KGaGeO4 (P6_3); GGA-PBEsol; density: 3.680 g/cm³; mean distance to the nearest neighbour: 1.928 Å; lattice constant a: 5.273 Å; lattice constant c: 9.198 Å; mean distance from the Ge site to its 4 nearest neighbours: 1.753 Å
ordered Mg0.75Cd0.25O (Pm-3m); r2SCAN meta-GGA; density: 4.885 g/cm³; mean distance to the nearest neighbour: 2.196 Å; lattice constant a: 4.393 Å; mean distance from the Cd site to its 6 nearest neighbours: 2.196 Å
In3AuSn intermetallic (Cm); GGA-PBEsol; density: 8.935 g/cm³; mean distance to the nearest neighbour: 2.914 Å; lattice constant a: 6.287 Å; lattice constant b: 3.691 Å; lattice constant c: 10.75 Å; β of the conventional cell: 100.5 °
rock-salt TiN (Fm-3m), +1.2% biaxial strain in the (001) plane; GGA-PBE; density: 5.258 g/cm³; mean distance to the nearest neighbour: 2.113 Å; shortest distance from Ti to its first shell of neighbours: 2.113 Å; longest distance from Ti to its first shell of neighbours: 2.150 Å; strain normal to the (001) plane: -0.543 % [measured: unstrained TiN (cubic, Fm-3m): density 5.39 g/cm³ (298 K, from lattice constants)]
Zr4CN3 (Cmmm); r2SCAN meta-GGA; density: 7.054 g/cm³; mean distance to the nearest neighbour: 2.300 Å; lattice constant a: 6.537 Å; lattice constant b: 9.236 Å; lattice constant c: 3.267 Å; mean distance from the Zr site to its 6 nearest neighbours: 2.310 Å
WSSe (R3m); PBE+D3(BJ); density: 8.839 g/cm³; mean distance to the nearest neighbour: 2.451 Å; lattice constant a: 3.218 Å; lattice constant c: 18.53 Å; mean distance from the W site to its 6 nearest neighbours: 2.471 Å
gallium monotelluride (Pm-3m); GGA-PBE; density: 6.482 g/cm³; mean distance to the nearest neighbour: 3.202 Å; lattice constant a: 3.697 Å; mean distance from the Ga site to its 8 nearest neighbours: 3.202 Å [measured: GaTe (monoclinic, C2/m): density 5.44 g/cm³]
Cs2Sn2Cl3Br3 (Pmm2); r2SCAN meta-GGA; density: 3.742 g/cm³; mean distance to the nearest neighbour: 2.956 Å; lattice constant a: 5.703 Å; lattice constant b: 8.141 Å; lattice constant c: 8.119 Å; mean distance from the Sn site to its 6 nearest neighbours: 2.868 Å
AlB5N4As2 (P3m1); r2SCAN+rVV10; density: 3.622 g/cm³; mean distance to the nearest neighbour: 1.760 Å; lattice constant a: 2.699 Å; lattice constant c: 20.85 Å; mean distance from the As site to its 3 nearest neighbours: 2.120 Å
Pb2MgS2Se (P-3m1); GGA-PBEsol; density: 6.773 g/cm³; mean distance to the nearest neighbour: 2.831 Å; lattice constant a: 4.036 Å; lattice constant c: 10.11 Å; mean distance from the Mg site to its 6 nearest neighbours: 2.693 Å
CuZn2O3 (Imm2); GGA-PBE; density: 5.480 g/cm³; mean distance to the nearest neighbour: 1.980 Å; lattice constant a: 3.261 Å; lattice constant b: 9.840 Å; lattice constant c: 4.576 Å; mean distance from the Cu site to its 4 nearest neighbours: 1.995 Å
Mn2PtPd intermetallic (P4/mmm); GGA-PBE (remark: not the ground state); density: 11.22 g/cm³; mean distance to the nearest neighbour: 2.703 Å; lattice constant a: 3.129 Å; lattice constant c: 6.217 Å; mean distance from the Pt site to its 8 nearest neighbours: 2.701 Å